Simulation summary

Within r2SCAN, Nb2 Rh1 Zn1 (P4/mmm) is found to have a smallest niobium–niobium separation d<sub>min</sub> of 2.78 angstrom and a NN Rh–Zn separation of 2.78 angstrom.

Within r2SCAN, Mn1 Si4 Ti1 (P2) is found to have a per-atom electron population of the occupied Ti(3d) states of 3.3, a mean energy of the filled titanium 3d states measured from the Fermi level of -2.17 eV, a per-atom electron population of the occupied Mn(3d) states of 6.0, a mean energy of the filled manganese 3d states measured from the Fermi level of -2.55 eV, a per-atom electron population of the occupied Si(3p) states of 2.8 and a mean energy of the filled silicon 3p states measured from the Fermi level of -4.80 eV.